First-principles data

Calculations on gaseous BCl2(OMe) (name: dichloro(methoxy)borane) with ωB97X-D3(BJ) yield a shortest B-Cl distance (center to ligand) of 1.754 Å, a longest B-Cl distance (center to ligand) of 1.764 Å, a B-O distance of 1.336 Å, a Cl-B-Cl angle of 119 degrees, a smallest Cl-B-O angle of 119 degrees and a largest Cl-B-O angle of 122 degrees.

Calculations on gaseous BCl2(NHtBu) (name: (tert-butylamino)dichloroborane) with ωB97X-D3(BJ) yield a shortest B-Cl distance (center to ligand) of 1.766 Å, a longest B-Cl distance (center to ligand) of 1.775 Å, a B-N distance of 1.385 Å, a Cl-B-Cl angle of 117 degrees, a smallest Cl-B-N angle of 118 degrees and a largest Cl-B-N angle of 124 degrees.

With ωB97X-D3(BJ), we obtain for gaseous BCl2(OtBu)⁻ (doublet, anion of: (tert-butoxy)dichloroborane) (remark: the ion is at best metastable) a shortest B-Cl distance (center to ligand) of 1.874 Å, a longest B-Cl distance (center to ligand) of 1.907 Å, a B-O distance of 1.416 Å, a Cl-B-Cl angle of 110 degrees, a smallest Cl-B-O angle of 111 degrees and a largest Cl-B-O angle of 113 degrees.